Simulation summary

## FeCoSi in P6<sub>3</sub>/mmc, no. 194
r²SCAN results
remark: doubtful
minimum optical phonon frequency ω<sub>min</sub> at the Γ point (imaginary modes negative): -67.23 cm-1

## Ir4Pt3 in Imm2
PET-OMat-S (machine-learned potential) results
minimum optical phonon frequency ω<sub>min</sub> at the Γ point (imaginary modes negative): 64.44 cm-1

## CaTlInPbI<sub>6</sub> in R3, no. 146
PET-OMat-S (machine-learned potential) results
minimum optical phonon frequency ω<sub>min</sub> at the Γ point (imaginary modes negative): 25.64 cm-1

## ZrCoAs in P4/nmm, no. 129
PBEsol results
minimum optical phonon frequency ω<sub>min</sub> at the Γ point (imaginary modes negative): -62.68 cm-1

## C<sub>13</sub>H<sub>16</sub>Ru in P-1, no. 2, P = 8 GPa
HSE06+D3(BJ) results
minimum optical phonon frequency ω<sub>min</sub> at the Γ point (imaginary modes negative): 72.25 cm-1

## CsSrH<sub>3</sub> in Pm-3m, no. 221, +2% uniaxial strain parallel to [001]
PET-OMat-S (machine-learned potential) results
minimum optical phonon frequency ω<sub>min</sub> at the Γ point (imaginary modes negative): 53.68 cm-1

## Na<sub>3</sub>Eu<sub>3</sub>Sb<sub>2</sub>Bi in P-62m, no. 189
PET-OMat-S (machine-learned potential) results
minimum optical phonon frequency ω<sub>min</sub> at the Γ point (imaginary modes negative): 56.31 cm-1

## Ag2MgI4 in Cmmm
r²SCAN results
minimum optical phonon frequency ω<sub>min</sub> at the Γ point (imaginary modes negative): 29.98 cm-1

## CuPt-ordered Ga<sub>2</sub>PAs in R3m, no. 160
GFN1-xTB (tight binding) results
minimum optical phonon frequency ω<sub>min</sub> at the Γ point (imaginary modes negative): 58.86 cm-1

## Zn<sub>3</sub>HgS<sub>2</sub>Se<sub>2</sub> in R3m, no. 160
Stillinger-Weber (force field) results
minimum optical phonon frequency ω<sub>min</sub> at the Γ point (imaginary modes negative): 47.93 cm-1

## MgAuF5 in P-1
AM05 results
minimum optical phonon frequency ω<sub>min</sub> at the Γ point (imaginary modes negative): 123.2 cm-1

## CuPd<sub>6</sub>Sb<sub>2</sub> in P-62m, no. 189
PET-OMat-S (machine-learned potential) results
minimum optical phonon frequency ω<sub>min</sub> at the Γ point (imaginary modes negative): 62.37 cm-1

## C<sub>3</sub>H<sub>6</sub>N<sub>8</sub>O<sub>6</sub> in P-1, no. 2
HSE06+D3(BJ) results
minimum optical phonon frequency ω<sub>min</sub> at the Γ point (imaginary modes negative): 36.05 cm-1

## CsGeBiCl6 in P312
HISS results
minimum optical phonon frequency ω<sub>min</sub> at the Γ point (imaginary modes negative): -99.45 cm-1

## Mn<sub>2</sub>IrCo<sub>2</sub>PtAl<sub>2</sub> in Imma, no. 74
SevenNet-l3i5 (machine-learned potential) results
minimum optical phonon frequency ω<sub>min</sub> at the Γ point (imaginary modes negative): 57.06 cm-1

## KInBiH in P3m1, no. 156
LDA results
minimum optical phonon frequency ω<sub>min</sub> at the Γ point (imaginary modes negative): 94.66 cm-1